Simulation summary

At the r2SCAN level, Sb at the Σ13 (320)[001] symmetric tilt grain boundary in fcc Cu (most energetically favourable site, 1 impurity atom per 0.69 nm²) shows a shortest Sb-Cu distance from the solute of 2.72 Å, a Bader charge of the Sb solute of 0.06 e and a Voronoi volume of the Sb solute of 14.9 Å³.